DFT results

Within DFT (r2SCAN), LaMgZn₁₀ [Pmmm] is found to have a bulk modulus of 79 GPa.